DFT results

## MnFe3Co, (010) film, about 8 Å thick (on the ordered crystal's own axes)
DFT (r2SCAN) results
total magnetic moment per atom: 2.72 μB/atom

## RhNi3, (100) film, about 8 Å thick ({0001} on the underlying hexagonal axes)
hybrid DFT (HSE06) results
total magnetic moment per atom: 0.96 μB/atom

## monoclinic TaV2N (space group C2/m, #12), (001) slab, 11.3 Å thick film
HLE17 results
remark: doubtful
total magnetic moment per atom: 0.36 μB/atom

## K2NiF4-type K2CoF4 (space group I4/mmm)
hybrid DFT (HSE06) results
total magnetic moment per atom: 0.43 μB/atom

## monoclinic MnS6F2 (space group C2/m, #12), 2D slab, 1 layer thick
r2SCAN+D3(BJ) results
remark: not the ground state
total magnetic moment per atom: 0.56 μB/atom

## CdCoO2 (space group P4/mmm)
HSE12s results
total magnetic moment per atom: 0.75 μB/atom

## cubic Sc2CoGa (space group Fm-3m, #225)
SOGGA results
remark: not the ground state
total magnetic moment per atom: 0.05 μB/atom

## tetragonal IrCo5Ni (space group I4mm, #107)
hybrid DFT (HSE06) results
total magnetic moment per atom: 1.62 μB/atom

## orthorhombic CoPd2Ni5 (space group Immm, #71)
DFT (r2SCAN) results
total magnetic moment per atom: 0.78 μB/atom

## tetragonal FePd8 (space group I4/mmm, #139), (100) slab, 8.2 Å thick film
r2SCAN+rVV10 results
total magnetic moment per atom: 0.74 μB/atom

## tetragonal CaMnAsH (space group P4/nmm, #129)
DFT-LDA results
total magnetic moment per atom: 0.45 μB/atom

## Pt4NiAl2Co3 (space group Amm2)
DFT (PBEsol) results
total magnetic moment per atom: 0.55 μB/atom

## hexagonal CoCu3 (space group P-6m2, #187), (11-20) slab, 7.5 Å thick film
AM05 results
total magnetic moment per atom: 0.41 μB/atom

## cubic RhCo3 (space group Pm-3m, #221), (311) slab, 4.3 Å thick film
DFT (PBEsol) results
total magnetic moment per atom: 1.62 μB/atom

## CaMg2Cu4, (100) surface slab, film thickness ~13 Å, plane indexed on the ordered lattice, Co replacing the outermost Cu atoms
DFT (r2SCAN) results
total magnetic moment per atom: 0.25 μB/atom

## orthorhombic AgCoF4 (space group Cmmm, #65), (010) slab, 7.2 Å thick film
r2SCAN+rVV10 results
remark: not the ground state
total magnetic moment per atom: 0.67 μB/atom